Computed values

The complex formed by a sulfur atom occupying a carbon lattice site and a boron atom occupying a silicon lattice site in 4H-SiC (P6₃mc, hexagonal) (4H polytype, charge +1, Cs symmetry, atom: the defect's B, with 3 C and 1 S as neighbours) was studied in r2SCAN, where its Einstein frequency along the stiffest axis (all other atoms fixed) equals 693 cm-1, its second-highest vibrational wavenumber from the single-atom partial Hessian (all other atoms frozen) equals 683 cm-1 and its lowest vibrational wavenumber from the single-atom partial Hessian (all other atoms frozen) equals 559 cm-1.